AlSc (Pm-3m, #221), lithium diffusing by the vacancy mechanism, on the Sc sublattice, in a pair with one Sc vacancy
functional: DFT (r2SCAN)
QTAIM charge of Li in the ground-state configuration: 0.84 e
Li magnetic moment in the lowest-energy configuration: 0 Bohr magnetons
relaxation volume Ω<sub>rel</sub> of the lowest-energy state: -17.0 Å3
shortest Li-Al distance in the lowest-energy state: 2.74 Å
shortest Li-Sc distance in the lowest-energy state: 3.31 Å

Ru<sub>65</sub>Zr<sub>35</sub> as a non-crystalline solid, melt-and-quench method
functional: DFT (PBEsol)
remark: a learned potential made the glass
mass density (ρ<sub>m</sub>): 9.87 g/cm^3

wurtzite ZnO (P6<sub>3</sub>mc, #186), F<sub>O</sub>–Ag<sub>Zn</sub> center, charge 0, atom: O with 3 Zn at 1.91 to 1.93 Å and 1 Ag at 2.23 Å, 2.2 Å from the defect
functional: DFT (r2SCAN)
net Bader charge on O in the ground state: -1.23 e
Δq<sub>Bader</sub>(O) relative to the pristine bulk: 0.04 e

4H-SiC (P63mc), C on Si's site next to Ga on Si's site, in its lowest form at each charge
functional: hybrid DFT (HSE06)
remark: not checked against measurements
ΔE^f (q = -1, E<sub>F</sub> = E<sub>v</sub>, hydrostatic, ΔV/V<sub>0</sub> = -1.5%): -126 meV
ΔE^f (q = -1, E<sub>F</sub> = E<sub>v</sub>, hydrostatic, ΔV/V<sub>0</sub> = +1.5%): 120 meV
E<sub>form</sub>(ε<sub>biax</sub> = -2%) − E<sub>form</sub>(ε<sub>biax</sub> = 0), (001) plane, q = -1, E<sub>F</sub> = E<sub>V</sub>: -425 meV
E<sub>form</sub>(ε<sub>biax</sub> = +2%) − E<sub>form</sub>(ε<sub>biax</sub> = 0), (001) plane, q = -1, E<sub>F</sub> = E<sub>V</sub>: 190 meV
change in defect formation energy at -1% strain under uniaxial stress along [100] for charge state -1, most favorable orientation, Fermi level at the VBM: -134 meV
change in defect formation energy at +1% strain under uniaxial stress along [100] for charge state -1, most favorable orientation, Fermi level at the VBM: 20 meV

amorphous GaZnO_x (Ga/Zn = 2/1), O atom (bonded to 1 Ga and 3 Zn; 2.31 Å from the defect) at an O vacancy (charge +2; the missing O was bonded to 2 Ga and 1 Zn; nearest metals Ga at 2.1 Å, Zn at 2.1 Å, Ga at 2.5 Å, Zn at 2.8 Å and Ga at 3.1 Å)
functional: HSE06 on r2SCAN geometries
remark: such values missed their lab check; a learned potential made the glass; includes a lasting rearrangement of the glass
¹⁷O QCC (C_Q): 4.03 MHz

H2O adsorbed on Mo(110) precovered with 1.1 PhMe per nm², 1.75 nm² cell
functional: RPBE//rev-vdW-DF2
remark: the same calculation in rev-vdW-DF2 missed its lab check on clean surfaces; the clean surface's cell may differ in width
shift in adsorption energy vs. the clean surface (positive if weaker): 0.06 eV

Ru (P63/mmc), cleavage through a sheet of As on Ru sites in the (0001) plane, 3.95 As per nm² or 1 per 4 primitive cells of the plane, neutral cell, cut between atomic planes 2.13 Å apart
functional: r2SCAN+rVV10 on r2SCAN geometries
remark: the same calculation in r2SCAN missed its lab check; r2SCAN probably overstates the clean faces' magnetism
segregation energy per As atom from the bulk to the relaxed fracture surface (negative for an embrittler): -2.03 eV
relative shift of the relaxed separation work from the pure-crystal value: -19.7 %

amorphous In2O3, reaction In-O + H2 → In-H + H-O of one molecule with one In-O bond, at one 2.24 Å bond picked as typical, with the attacked In bonded to 6 O, and the leaving O to 4 In at angles of 97°, 99° and 111° to the bond
functional: rev-vdW-DF2 on r2SCAN+rVV10 geometries
remark: the same calculation in r2SCAN+rVV10 missed its lab check on reaction energies; a learned potential made the glass; other bonds change too; the search is unsure in glasses with a metal; reducing the cations instead may be far more favourable
reaction energy ΔE referenced to the isolated molecule and the bare glass, negative if favorable: 0.85 eV